First-principles data

Au1 Nb5 Rh6 [Immm] by r2SCAN -> ε″ (interband, 0.5 eV) 117, ε″ (interband, 0.75 eV) 92, ε″ (interband, 1 eV) 65, ε″ (interband, 1.25 eV) 49, ε″ (interband, 1.5 eV) 40, ε″ (interband, 2 eV) 32
Al4 Au1 Cu3 La2 [P-4m2] by r2SCAN -> EFG V_zz (La) 5.20 ×10²¹ V/m², (V_xx − V_yy)/V_zz at the La site 0.05, magnitude of the La quadrupole coupling constant 25.9 MHz, highest ν_NQR(La) 5.54 MHz
V5 W11 [P4/mmm] by r2SCAN -> σ_abs/V for a small spherical nanoparticle in water at λ = 400–700 nm 11 μm²/μm³, σ_abs/V for a small spherical nanoparticle in water at λ = 700–1350 nm 4.3 μm²/μm³
In3 Mg1 Y6 [P21/m] by r2SCAN -> 4d orbital population per Y atom (occupied states) 2.1, occupied Y 4d band center relative to the Fermi level -1.32 eV, 5s orbital population per In atom (occupied states) 1.2, occupied In 5s band center relative to the Fermi level -5.69 eV, 5p orbital population per In atom (occupied states) 2.4, occupied In 5p band center relative to the Fermi level -1.82 eV